Computed values

Ba2NiZn3Si2 (P3m1); DFT (PBEsol); density of states within about 0.2 eV of the Fermi energy 0.493 states/eV per atom; isotropic shear modulus μ (Hill approximation) 24.71 GPa; Hill-averaged Young's modulus 64.43 GPa; c11 111.0 GPa; c12 54.47 GPa; c13 29.98 GPa
Ag4Cd4Bi (I4/mmm); HSE06 hybrid DFT; density of states within about 0.2 eV of the Fermi energy 0.254 states/eV per atom
TaGe (P213); r2SCAN meta-GGA; density of states within about 0.2 eV of the Fermi energy 0.284 states/eV per atom
Zn4NiCuGa2 (P4/mmm); LDA (VWN) (remark: doubtful); density of states within about 0.2 eV of the Fermi energy 0.304 states/eV per atom
Ti3MoCo4 (R-3m); r2SCAN meta-GGA; density of states within about 0.2 eV of the Fermi energy 0.535 states/eV per atom; spin polarisation in the vicinity of the Fermi level 54.21 %; highest spin magnetic moment among all atomic sites 1.581 μB
Sr2FeMoSe6 (Fm-3m); AM05; density of states within about 0.2 eV of the Fermi energy 0.888 states/eV per atom; spin polarisation in the vicinity of the Fermi level -3.51 %; highest spin magnetic moment among all atomic sites 3.100 μB
TiMoAs2 (Pmc21), -1% uniaxial strain parallel to [001]; r2SCAN meta-GGA; density of states within about 0.2 eV of the Fermi energy 0.397 states/eV per atom; strain energy per atom 1.002 meV atom⁻¹; tension-positive uniaxial stress -1.772 GPa
MgMn4S3Se2 (R3m); DFT-LDA (remark: not the ground state); density of states within about 0.2 eV of the Fermi energy 0.367 states/eV per atom; spin polarisation in the vicinity of the Fermi level -68.62 %; highest spin magnetic moment among all atomic sites 4.660 μB
NbPt3 (Pm-3m), +1.5% [001] uniaxial strain, lateral dimensions fixed; r²SCAN+SOC; density of states within about 0.2 eV of the Fermi energy 1.324 states/eV per atom; mean Fermi velocity ⟨v_F⟩ 2.303 10⁵ m/s; strain energy per atom 3.863 meV atom⁻¹; tension-positive uniaxial stress 5.140 GPa
Cr3W3Ge2 (R32), in the V3Cr3Ge2 lattice; r²SCAN+rVV10; density of states within about 0.2 eV of the Fermi energy 0.525 states/eV per atom
SrNiCuSi (P63mc), +1.6% uniaxial strain parallel to [11-20]; DFT (PBEsol); density of states within about 0.2 eV of the Fermi energy 0.455 states/eV per atom; strain energy per atom 2.020 meV atom⁻¹; tension-positive uniaxial stress 2.347 GPa
BaPd2Si2 (P4/nmm); MS-B86bl; density of states within about 0.2 eV of the Fermi energy 0.486 states/eV per atom